A surface Rh atom (bonded to 9 Rh, and to O of the adsorbate; 0.1 Å above the adsorbate-free surface's top heavy atom; one of 4 alike) beside reacted RuO4 (split into O3Ru (on Rh) and O (on Rh)) on bare Rh(111) (coverage 1.01 per nm²) was studied in RPBE ΔSCF on r2SCAN+rVV10 geometries (remark: its lab check passed, but had no case like this; other products may be lower), where its Rh 3d5/2 XPS peak position on a Fermi-referenced binding-energy scale calibrated with one measured line equals 307.17 eV and its Rh 3d5/2 core-level shift with respect to the substrate line equals -0.05 eV.